First-principles data

When trigonal Zr2LuN3 (space group #164) is calculated with r²SCAN, the bulk modulus is 237 GPa.

We ran HSE on hexagonal RuTaGe (space group #187) and found that its bulk modulus is 246 GPa.

When rhombohedral MnVZr2 (space group #166) is calculated with GGA-PBEsol, the bulk modulus is 133 GPa.

We ran PET-MAD-S 1.6 (machine-learned potential) on Hf2InS (space group R3m) and found that its bulk modulus is 122 GPa.

When orthorhombic Al2Ga2AsP2Sb (space group #35) is calculated with PET-OMAD-S (machine-learned potential), the bulk modulus is 67 GPa.

When monoclinic Al6Zn3Zr2Hf (space group #12) is calculated with PET-MAD-S 1.6 (machine-learned potential), the bulk modulus is 101 GPa.

We ran MACE-MPA-0 (machine-learned potential) on monoclinic CdSbP (space group #5) and found that its bulk modulus is 30 GPa.

When In6TeS12 (space group R-3) is calculated with PET-OMat-S (machine-learned potential) (remark: doubtful: it relaxed to a cell whose proportions differ from the given one's by over 8%), the bulk modulus is 25 GPa.

When GaCuS2 (gallite, I-42d) is measured, the bulk modulus is 96 GPa (isothermal, static compression). We ran SevenNet-l3i5 (machine-learned potential) on hexagonal GaCuS2 (space group #194) and found that its bulk modulus is 66 GPa.

We ran MACE-MPA-0 (machine-learned potential) on trigonal Al2InBSb4 (space group #156) and found that its bulk modulus is 53 GPa.

We ran r²SCAN on monoclinic Zn2PbCs2S4 (space group #12) and found that its bulk modulus is 31 GPa.

When orthorhombic AuRb2Br3Cl (space group #38) is calculated with GGA-PBEsol, the bulk modulus is 11 GPa.

We ran SevenNet-l3i5 (machine-learned potential) on wolframite-type NbGaO4 and found that its bulk modulus is 185 GPa.

We ran MACE-MPA-0 (machine-learned potential) on monoclinic HgAg2GeS2Te2 (space group #5) and found that its bulk modulus is 37 GPa.

When triclinic Sn3Mg4GeSb8 (space group #1) is calculated with PET-OMAD-S (machine-learned potential), the bulk modulus is 39 GPa.

When rhombohedral Pd2SrSb (space group #166) is calculated with GGA-PBEsol, the bulk modulus is 64 GPa.

When orthorhombic VNb2TiN4 (space group #25) is calculated with GGA-PBEsol, the bulk modulus is 326 GPa.

When tetragonal Al4Zr5La (space group #123) is calculated with GGA-PBEsol, the bulk modulus is 93 GPa.

We ran GGA-PBEsol on Pd4SO3 (space group I-42m) and found that its bulk modulus is 158 GPa.

We ran HSE on trigonal CuAgF6 (space group #149) and found that its bulk modulus is 74 GPa.

When Ti4CAs2N (space group P-3m1) is calculated with PET-OMAD-S (machine-learned potential), the bulk modulus is 175 GPa.

When monoclinic Sc2Te3 (space group #11) is calculated with GGA-PBEsol, the bulk modulus is 35 GPa.

When rhombohedral ZnCdMg2O4 (space group #166) is calculated with N12, the bulk modulus is 163 GPa.

When triclinic CdZnMgSe3 (space group #1) is calculated with GGA-PBEsol, the bulk modulus is 54 GPa.

When orthorhombic PtFe5 (space group #65) is calculated with GGA-PBEsol, the bulk modulus is 207 GPa.

We ran GGA-PBEsol on Ta4CN3 (space group Pm) and found that its bulk modulus is 305 GPa.

We ran GGA-PBEsol on orthorhombic Al2Ru3Si (space group #65) and found that its bulk modulus is 240 GPa.

We ran DFT-LDA on trigonal BiBaAsO6 (space group #149) and found that its bulk modulus is 101 GPa.

When ZrRuIr6 (space group P4/mmm) is calculated with MACE-MPA-0 (machine-learned potential), the bulk modulus is 321 GPa.

When tetragonal CaLiSb (space group #129) is calculated with PET-MAD-S 1.6 (machine-learned potential), the bulk modulus is 38 GPa.

When Ge3C (space group P-3m1) is calculated with GGA-PBEsol, the bulk modulus is 93 GPa.

When rhombohedral ZnGeIn4O8 (space group #160) is calculated with SevenNet-l3i5 (machine-learned potential), the bulk modulus is 127 GPa.